Ag2Al2Se3Te [C2, no. 5] by HSE06 => calculated band gap E_g 2.17 eV